Computed values

- amorphous In-Ga-Zn oxide (In:Ga:Zn = 3:2:1), random atom, defect-free: LAK ΔSCF on r2SCAN geometries (remark: not checked against measurements; a learned potential made the glass) average Ga 2p binding energy shift of 16 sites with respect to the Ga average in the defect-free film 0.05 eV, lowest Ga 2p core-level shift among 16 sites, relative to the mean Ga 2p binding energy of the defect-free film -0.24 eV, XPS binding-energy shift of Ga 2p from the gallium average in the defect-free film (highest value among 16 sites) 0.79 eV, 1σ width of the Ga 2p core-level shift (CLS) distribution for 16 sites 0.24 eV, site-averaged Ga 2p CLS in 4-fold oxygen coordination (13 sites, site BE minus mean Ga BE in the defect-free film) 0.07 eV, site-averaged Ga 2p CLS in 5-fold oxygen coordination (3 sites, site BE minus mean Ga BE in the defect-free film) -0.04 eV
- a-InGaZnO (In:Ga:Zn = 2:3:1), Ga atom (neighbours O at 1.82, 1.82, 1.82 and 1.91 Å; nearest metal Zn at 3.04 Å; 2.25 Å from the defect) at an O vacancy (charge +2; the missing O was bonded to 2 In, 1 Ga and 1 Zn; nearest metals In at 2.1 Å, Ga at 2.2 Å, In at 2.3 Å, Zn at 2.6 Å and In at 3.2 Å): LAK ΔSCF on r2SCAN geometries (remark: not checked against measurements; a learned potential made the glass; without the cell's charged background, about 0.2 eV higher per unit of positive charge) Ga 2p core-level binding energy shift relative to the Ga average in the defect-free film 0.07 eV